First-principles data

Rb2YGaBr6 in R-3, on the lattice of Rb2ScGaBr6 / LDA / calculated bandgap energy: 2.40 eV